{"formula": "La5In2", "sg": "C2/c", "xc": "r2SCAN", "incompressibility [GPa]": 36}
{"formula": "chromium niobate", "sg": "I4_1md, No. 109", "xc": "r2SCAN", "average volume per atom [Å^3/atom]": 10.9}
{"formula": "Ca3Al3N5", "sg": "P-1", "xc": "a calculation of effective masses (r2SCAN on HSE06's structure, without spin-orbit coupling)", "electron density-of-states effective mass [m0]": 0.39, "hole density-of-states effective mass [m0]": 4.18, "average effective mass of holes [m0]": 2.53, "minimum interband spacing to the next-higher band over near-edge electron states [eV]": 0.76, "smallest principal value of the conduction-band effective mass tensor [m0]": 0.35, "maximum directional electron effective mass [m0]": 0.49}
{"formula": "Ta2PdS5", "sg": "Cmcm", "xc": "r2SCAN+rVV10", "average volume per atom [Å^3/atom]": 20.6}
{"formula": "Ti3VO", "sg": "Pm-3m, No. 221", "xc": "r2SCAN", "incompressibility [GPa]": 160}
{"formula": "BiCuS2", "sg": "Pnma", "xc": "the study of doping limits (r2SCAN+rVV10, against HSE06's band edges)", "p-type pinning level E_pin − E_VBM [eV]": 0.07, "CBM energy minus n-type Fermi-level pinning energy [eV]": 0.31, "higher of the two doping limits, each measured into the gap from its band edge [eV]": 0.31}
{"formula": "Co2AuTe4", "sg": "Fd-3m", "xc": "r2SCAN+rVV10", "shear modulus [GPa]": 30, "modulus of elasticity [GPa]": 81}
{"formula": "SbAsS3(101) surface", "sg": "Pnma, No. 62", "xc": "r2SCAN+D4", "E_surf [J m-2]": 0.23}